monoclinic NbWGeSi3 (Cm, No. 8) by MS2 (remark: doubtful: it includes the strain energy of another functional's geometry) => energy of formation -0.26 eV/atom
monoclinic ordered GeS0.5Se0.5 (Cm, No. 8) by LDA (remark: doubtful: it includes the strain energy of another functional's geometry) => energy of formation -0.39 eV/atom
tetragonal ordered Mg0.5Cd0.5Te (P-4m2, No. 115) by PBEsol => energy of formation -0.60 eV/atom
ZrSnS3Te (P21), 4 + 4 superlattice by PET-OMAD-S (machine-learned potential) => energy of formation -0.62 eV/atom
monoclinic HfTiNb2N4 (P2/m, No. 10) by SevenNet-0 (machine-learned potential) => energy of formation -1.39 eV/atom
KLaHfTiO6 (Pm), 1 + 1 superlattice by r²SCAN (remark: doubtful: it includes the strain energy of another functional's geometry) => energy of formation -3.43 eV/atom
tetragonal TiSiGe2 (P-4m2, No. 115), periodic 3/3 multilayer by MACE-MPA-0 (machine-learned potential) => energy of formation 0.29 eV/atom
rhombohedral MnFePtNi (R3m, No. 160) by PBEsol (remark: not the ground state) => energy of formation 0.08 eV/atom
CsNaAu2 (P4/mmm) by MACE-MPA-0 (machine-learned potential) => energy of formation -0.26 eV/atom
monoclinic PdPtGeSi (Pm, No. 6), periodic 1/1 multilayer by LDA (remark: doubtful: it includes the strain energy of another functional's geometry) => energy of formation -0.61 eV/atom
tetragonal Ru2IrCo (I4/mmm, No. 139) by MACE-MPA-0 (machine-learned potential) => energy of formation 0.07 eV/atom
orthorhombic AuSb4 (Ccce, No. 68) by PBE => energy of formation 0.10 eV/atom
Ni2GeSi (P21) by PBEsol (remark: doubtful: it includes the strain energy of another functional's geometry) => energy of formation -0.32 eV/atom
orthorhombic TaVNb2As2P2 (Pmm2, No. 25), periodic 1/1 multilayer by r²SCAN (remark: doubtful: it includes the strain energy of another functional's geometry) => energy of formation -0.84 eV/atom
orthorhombic Co3Ni (Imm2, No. 44) by r²SCAN+rVV10 (remark: doubtful: it includes the strain energy of another functional's geometry) => energy of formation -0.01 eV/atom
tetragonal SrCaCo2O4 (P4/mmm, No. 123), periodic 2/2 multilayer by BLYP => energy of formation -2.06 eV/atom
hexagonal NiFe2Co (P-6m2, No. 187) by RPBE => energy of formation 0.04 eV/atom
hexagonal BaLaAl2Si2 (P6mm, No. 183), periodic 1/1 multilayer by PBEsol => energy of formation -0.41 eV/atom
wurtzite indium antimonide by PBEsol+D3(BJ) (remark: doubtful: it includes the strain energy of another functional's geometry) => energy of formation 0.01 eV/atom; vs experimental value: InSb (cubic, F-43m): formation enthalpy = -30.5 kJ/mol (298 K)
orthorhombic NbWRe (Cmme, No. 67), periodic 2/2 multilayer by r²SCAN => energy of formation -0.09 eV/atom
orthorhombic ordered PdGe0.5Si0.5 (Pmc21, No. 26) by PET-OMat-S (machine-learned potential) => energy of formation -0.47 eV/atom
tetragonal Be8Cu2MgCd (P-4m2, No. 115), periodic 2/2 multilayer by PBEsol (remark: doubtful: it includes the strain energy of another functional's geometry) => energy of formation 0.01 eV/atom
HfSTe, sheet by r²SCAN (remark: doubtful: it includes the strain energy of another functional's geometry) => energy of formation -1.20 eV/atom
rhombohedral In2AlGaSb4 (R3m, No. 160), periodic 1/1 multilayer by LDA (remark: doubtful: it includes the strain energy of another functional's geometry) => energy of formation -0.06 eV/atom
wolframite-type ScTaO4 (P2/c) by PBE (remark: doubtful: it includes the strain energy of another functional's geometry) => energy of formation -3.16 eV/atom
HCaOCl (P63mc) by SevenNet-0 (machine-learned potential) => energy of formation -2.20 eV/atom
TaNbW4 (Cmme), 2 + 2 superlattice by vdW-DF-C09 => energy of formation -0.06 eV/atom
GeSb2S4, sheet by MS2 (remark: doubtful: it includes the strain energy of another functional's geometry) => energy of formation -0.19 eV/atom
tetragonal CoNiSi2Ge2 (P4mm, No. 99), periodic 1/1 multilayer by PET-OMat-S (machine-learned potential) => energy of formation -0.28 eV/atom
hexagonal ordered LaBr1.5Cl1.5 (P-6, No. 174), periodic 1/1 multilayer by PBEsol => energy of formation -2.35 eV/atom
MnP-type PdSi (Pnma) by PBEsol => energy of formation -0.61 eV/atom; vs experimental value: formation enthalpy = -54 kJ/mol
TaNbN2 (P-6m2) by PET-MAD-S 1.6 (machine-learned potential) => energy of formation -1.37 eV/atom